First-principles data

r2SCAN meta-GGA run on Tm(SO4)(OH) in P21/c finished: energy spacing of the two uppermost valence bands = 0.00 eV